An In atom (with a share of the trapped electrons; neighbours O at 2.18, 2.22, 2.25, 2.25 and 2.34 Å; nearest metal In at 3.04 Å; 5.46 Å from the defect) at interstitial H (charge -1; as a hydroxyl; nearest metals Zn at 2.6 Å, Zn at 2.7 Å, In at 2.7 Å, In at 2.9 Å and Zn at 3.4 Å) in amorphous InGaZnO4 was studied in LAK ΔSCF on r2SCAN geometries (remark: not checked against measurements; a learned potential made the glass; it may ionize in a larger cell; metals trap two of the electrons, and in HSE06 such forms are almost never as stable as charge +1; without the cell's charged background, about 0.2 eV higher per unit of positive charge), where its indium 3d core-level binding energy minus its mean value in the film without defects equals -0.47 eV.
Within LAK ΔSCF on r2SCAN geometries, an In atom (with a share of the trapped electrons; neighbours O at 2.07, 2.16, 2.19 and 2.23 Å; nearest metal In at 2.94 Å; 2.0 Å from the defect) at an O vacancy (charge 0; the missing O was bonded to 3 In; nearest metals In at 1.6 Å, In at 2.0 Å, In at 2.2 Å, Ga at 3.0 Å and Zn at 3.2 Å) in a-In–Ga–Zn–O with cation ratio In:Ga:Zn = 4:2:3 (remark: not checked against measurements; a learned potential made the glass) is found to have an indium 3d core-level binding energy minus its mean value in the film without defects of -0.20 eV.
Within HSE06 ΔSCF on r2SCAN geometries, an In atom (neighbours O at 2.11, 2.15, 2.21, 2.25 and 2.31 Å; H at 1.90 Å; nearest metal In at 3.18 Å; 1.9 Å from the defect) at interstitial H (charge -1; as H on metal; nearest metals In at 1.9 Å, In at 2.0 Å, In at 2.8 Å, In at 2.8 Å and In at 3.1 Å) in In2O3 in the amorphous state (remark: not checked against measurements; a learned potential made the glass; usually not the lowest form at this charge; includes a lasting rearrangement of the glass; without the cell's charged background, about 0.2 eV higher per unit of positive charge) is found to have an indium 3d core-level binding energy minus its mean value in the film without defects of -0.16 eV.
An In atom (neighbours O at 2.08, 2.20, 2.22, 2.25 and 2.46 Å; H at 1.79 Å; nearest metal Zn at 2.87 Å; 1.79 Å from the defect) at interstitial H (charge -1; as H on metal; nearest metals In at 1.8 Å, Zn at 1.9 Å, Ga at 2.7 Å, In at 2.9 Å and In at 3.3 Å) in amorphous In-Ga-Zn oxide (In:Ga:Zn = 3:1:1) was studied in LAK ΔSCF on r2SCAN geometries (remark: not checked against measurements; a learned potential made the glass; usually not the lowest form at this charge; without the cell's charged background, about 0.2 eV higher per unit of positive charge), where its indium 3d core-level binding energy minus its mean value in the film without defects equals -0.35 eV.
Within HSE06 ΔSCF on r2SCAN geometries, an In atom (neighbours O at 2.09, 2.14, 2.14, 2.19 and 2.28 Å; nearest metal In at 3.03 Å; 3.03 Å from the defect) at interstitial H (charge +1; as a hydroxyl; nearest metals In at 2.6 Å, In at 2.7 Å, In at 2.7 Å, In at 3.0 Å and Ga at 3.0 Å) in amorphous indium gallium oxide with an atomic In:Ga ratio of 1:1 (remark: not checked against measurements; a learned potential made the glass; includes a lasting rearrangement of the glass; without the cell's charged background, about 0.2 eV higher per unit of positive charge) is found to have an indium 3d core-level binding energy minus its mean value in the film without defects of 0.74 eV.
An In atom (with a share of the trapped electrons; neighbours O at 2.11, 2.15 and 2.20 Å; nearest metal In at 2.80 Å; 2.22 Å from the defect) at an O vacancy holding one H (charge -1; as H on metal; the missing O was bonded to 2 In and 2 Ga; nearest metals Ga at 2.0 Å, In at 2.1 Å, In at 2.2 Å, Ga at 2.2 Å and In at 3.5 Å) in amorphous In-Ga-Zn oxide (In:Ga:Zn = 3:2:1) was studied in r2SCAN ΔSCF (remark: not checked against measurements; a learned potential made the glass; metals trap two of the electrons, and in HSE06 such forms are almost never as stable as charge +1; without the cell's charged background, about 0.2 eV higher per unit of positive charge), where its indium 3d core-level binding energy minus its mean value in the film without defects equals -0.42 eV.
Within LAK ΔSCF on r2SCAN geometries, an In atom (neighbours O at 2.11, 2.15, 2.16, 2.17, 2.25 and 2.29 Å; nearest metal Zn at 2.95 Å) in a-In–Ga–Zn–O with cation ratio In:Ga:Zn = 5:1:6 (pristine, quenched model 2) (remark: not checked against measurements; a learned potential made the glass) is found to have an indium 3d core-level binding energy minus its mean value in the film without defects of -0.06 eV.
Within LAK ΔSCF on r2SCAN geometries, an In atom (neighbours O at 2.07, 2.18, 2.19, 2.29 and 2.47 Å; H at 1.83 Å; nearest metal Zn at 2.86 Å; 1.83 Å from the defect) at interstitial H (charge -1; as H on metal; nearest metals In at 1.8 Å, Zn at 1.9 Å, In at 2.3 Å, Ga at 2.5 Å and Zn at 3.4 Å) in a-In–Ga–Zn–O with cation ratio In:Ga:Zn = 5:1:3 (remark: not checked against measurements; a learned potential made the glass; usually not the lowest form at this charge; without the cell's charged background, about 0.2 eV higher per unit of positive charge) is found to have an indium 3d core-level binding energy minus its mean value in the film without defects of 0.02 eV.
An In atom (with a share of the trapped electrons; neighbours O at 2.19, 2.30, 2.31, 2.38 and 2.53 Å; nearest metal In at 3.03 Å; 1.86 Å from the defect) at an O vacancy (charge 0; the missing O was bonded to 4 In; nearest metals In at 1.9 Å, In at 2.1 Å, In at 2.2 Å, In at 2.6 Å and In at 3.6 Å) in amorphous indium gallium oxide with an atomic In:Ga ratio of 2:1 was studied in LAK ΔSCF on r2SCAN geometries (remark: not checked against measurements; a learned potential made the glass; it may ionize in a larger cell), where its indium 3d core-level binding energy minus its mean value in the film without defects equals -0.40 eV.
An In atom (with a share of the trapped electrons; neighbours O at 2.10, 2.12, 2.32 and 2.40 Å; nearest metal In at 2.77 Å; 2.47 Å from the defect) at interstitial H (charge -1; as a hydroxyl; nearest metals In at 2.5 Å, In at 2.7 Å, Ga at 2.8 Å, In at 2.8 Å and In at 2.9 Å) in amorphous In-Ga-Zn oxide (In:Ga:Zn = 2:2:1) was studied in r2SCAN ΔSCF (remark: not checked against measurements; a learned potential made the glass; metals trap two of the electrons, and in HSE06 such forms are almost never as stable as charge +1; without the cell's charged background, about 0.2 eV higher per unit of positive charge), where its indium 3d core-level binding energy minus its mean value in the film without defects equals -0.34 eV.
An In atom (neighbours O at 2.04, 2.07, 2.07 and 2.12 Å; nearest metal Zn at 3.23 Å; 2.21 Å from the defect) at an O vacancy (charge +2; the missing O was bonded to 3 In and 1 Zn; nearest metals In at 2.2 Å, In at 2.6 Å, Zn at 2.7 Å, In at 2.7 Å and In at 3.3 Å) in a-In–Ga–Zn–O with cation ratio In:Ga:Zn = 2:1:1 was studied in LAK ΔSCF on r2SCAN geometries (remark: not checked against measurements; a learned potential made the glass; includes a lasting rearrangement of the glass; without the cell's charged background, about 0.2 eV higher per unit of positive charge), where its indium 3d core-level binding energy minus its mean value in the film without defects equals 0.54 eV.
An In atom (neighbours O at 2.04, 2.10, 2.17 and 2.33 Å; H at 1.80 and 2.35 Å; nearest metal Zn at 2.98 Å; 1.8 Å from the defect) at an O vacancy holding two H (charge 0; as two H on metals; the missing O was bonded to 3 In; nearest metals In at 2.0 Å, In at 2.3 Å, In at 2.8 Å, Zn at 3.5 Å and Zn at 3.6 Å) in amorphous indium zinc oxide with an atomic In:Zn ratio of 1:5 was studied in LAK ΔSCF on r2SCAN geometries (remark: not checked against measurements; a learned potential made the glass), where its indium 3d core-level binding energy minus its mean value in the film without defects equals -0.03 eV.